With r2SCAN, we obtain for monoclinic K2CN2 (C2/m) a bulk modulus B of 34 GPa. Calculations on Rb2CoMnCl6 (R-3m) with r2SCAN+U yield a magnetization M of 0.2 Bohr magnetons per atom. Calculations on triclinic Fe11Ti5O24 (P1) with HSE06 yield a largest absolute integrated magnetization in any Fe atomic sphere of 3.96 Bohr magnetons and a largest absolute integrated magnetization in any O atomic sphere of 0.11 Bohr magnetons. With r2SCAN, we obtain for orthorhombic YSc2Au (Immm) a ratio of absorption cross-section to particle volume for a small sphere suspended in water at wavelengths of 400 to 700 nm of 26 μm²/μm³ and a ratio of absorption cross-section to particle volume for a small sphere suspended in water at wavelengths of 700 to 1350 nm of 7.0 μm²/μm³. Calculations on C5H5ClN2 (P21/c) with r2SCAN+rVV10 yield an E(VB) − E(VB−1) of 0.01 eV. With r2SCAN+U, we obtain for Na6CuF8 (I4/mmm) a Cu magnetic moment of 0.81 Bohr magnetons. With r2SCAN, we obtain for orthorhombic ordered ZrGa1.5Al1.5 (Pmmm) an electron occupation of the 4d subshell per zirconium atom of 3.4, a Zr 4d-band center vs. EF (occupied states) of -2.89 eV, an electron occupation of the 4s subshell per gallium atom of 1.0, a Ga 4s-band center vs. EF (occupied states) of -7.13 eV, an electron occupation of the 4p subshell per gallium atom of 2.1 and a Ga 4p-band center vs. EF (occupied states) of -4.07 eV. With r2SCAN+U, we obtain for orthorhombic BaYMnO4 (Pnma) a Mn–O nearest-neighbor distance of 1.88 Å, an Y–O nearest-neighbor distance of 2.21 Å and a Ba–O nearest-neighbor distance of 2.67 Å. Calculations on cubic Nb6PdPt (Pm-3) with r2SCAN yield an Im ε_inter at ħω = 0.5 eV of 120, an Im ε_inter at ħω = 0.75 eV of 87, an Im ε_inter at ħω = 1 eV of 70, an Im ε_inter at ħω = 1.25 eV of 54, an Im ε_inter at ħω = 1.5 eV of 50 and an Im ε_inter at ħω = 2 eV of 35. Calculations on tetragonal Fe3CoAl4 (P4/mmm) with r2SCAN yield an intensity reflection coefficient at 450 nm of 46 %, an intensity reflection coefficient at 550 nm of 51 %, an intensity reflection coefficient at 633 nm of 54 % and an intensity reflection coefficient at 650 nm of 54 %. Calculations on cubic RhPdCuGa (F-43m) with r2SCAN yield an ε1 at 633 nm of -0.20 and an imaginary permittivity ε″ at 633 nm of 19. Calculations on orthorhombic Li4TaN3 (Ibca) with r2SCAN yield a conduction-band effective mass of 1.10 m0. With r2SCAN+rVV10, we obtain for triclinic CsAg2TiCl8 (P-1) a cell volume per atom of 27 Å^3/atom. Calculations on monoclinic CaPbHgO4 (P2/m) with r2SCAN yield a cell volume per atom of 14 Å^3/atom. Calculations on tetragonal ordered Hf1.5Ti0.5Cu (P4mm) with r2SCAN yield an ε1 at 633 nm of 2.6 and an imaginary permittivity ε″ at 633 nm of 23. Calculations on trigonal ordered ZnTe0.8Se0.2 (P3m1) with r2SCAN+rVV10 yield a me* (∥ ab) of 0.17 m0 and an electron effective mass along [001] of 0.56 m0.